Computed values

gaseous NHiPr, name: isopropylaminyl radical / ωB97M-V//ωB97X-D3(BJ) / adiabatic electron affinity: 0.69 eV